First-principles data

Formula & Symmetry & Theory & Shear modulus [GPa] & Young modulus [GPa] & experimental value \\
\hline
nickel orthosilicate & #74 & r²SCAN+U & 101 & 261 & Ni2SiO4 (olivine, Pnma): shear modulus 80 GPa (single crystal, 298 K, isotropic average) \\
Nd3AsSe3 & #161 & r²SCAN+rVV10 & 43 & 109 & - \\
LiB3N & P-3m1 & DFT-r2SCAN & 82 & 204 & - \\
Hf2CN & #227 & DFT-r2SCAN & 199 & 477 & - \\
Sm2HfN3 & #71 & DFT-r2SCAN & 95 & 237 & - \\
Ca10Ac5P4NI20 & #1 & DFT-r2SCAN & 7 & 17 & - \\
Zr7TiNi7As8H & Pm & DFT-r2SCAN & 74 & 193 & - \\
Pb3CdRu4O14 & #53 & DFT-r2SCAN & 85 & 215 & - \\